Simulation summary

Within r2SCAN+rVV10, bare Rh(100) following hydrogen adsorption, 0.9 × 10¹⁴ cm⁻² H added (lateral cell area of 1.15 nm²) (remark: from a provisional projection; its electronic state is in doubt) is found to have a mean H-Rh ICOHP for added H bonded to 2 Rh of -2.19 eV and a mean BO(H–Rh) by ICOBI, added H bonded to 2 Rh of 0.34.